| Crystal | Space group | System | Method | Remark | Average electron effective mass [m_e] | experimental value |
|---|---|---|---|---|---|---|
| TiO2(B) | C2/m | +3% biaxial strain in the (001) plane | GFN1-xTB (tight binding) | doubtful | 2.84 | unstrained TiO2 (anatase, I41/amd): electron mass 1 m_e (approximate) |
| CsInMoS4 | F-43m | - | SCAN | - | 0.98 | - |
| SrPbTi2O6 | I-42m, No. 121 | +1% biaxial strain in the (001) plane | BLYP | - | 0.66 | - |
| ScCu2InO4 | P2/m, No. 10 | +1% biaxial strain in the (001) plane, other dimensions held | DFT-PBE | - | 0.66 | - |
| Ba2ZrTiO6 | P4/mmm, No. 123 | +3% biaxial strain in the (001) plane | DFT-PBE | doubtful | 0.72 | - |
| Cd2ZnS2Se | P3m1, No. 156 | +0.75% biaxial strain in the (0001) plane | GLLB-SC | - | 0.15 | - |
| KAgO | I4/mmm, No. 139 | - | DFT-PBE | - | 0.61 | - |
| HfTi3O8 | P2, No. 3 | +2% biaxial strain in the (001) plane | DFT-PBEsol | doubtful | 2.53 | - |
| ScAlN2 | R-3m, No. 166 | +2% biaxial strain in the (0001) plane, other dimensions held | DFT-PBE | - | 0.37 | - |
| Sr2MgPb2O7 | P-421m | - | DFT-PBEsol | - | 0.37 | - |
| Ge5SnN8 | I-4 | - | DFT (LDA) | - | 0.20 | - |
| InGaO3 II | - | -1.5% biaxial strain in the (11-20) plane | GLLB-SC | - | 0.27 | - |
| GaS | - | sheet, on the lattice of GaSe | PW91 | - | 0.19 | - |
| In3AlP2As2 | Cm, No. 8 | +1.5% biaxial strain in the (100) plane | DFT-PBEsol | - | 0.04 | - |
| AlB5N3P3 | Cm, No. 8 | -2.4% biaxial strain in the (001) plane, other dimensions held | GFN1-xTB (tight binding) | doubtful | 1.61 | - |
| LuBiAl2O6 | P4/mmm, No. 123 | - | revPBE | - | 0.34 | - |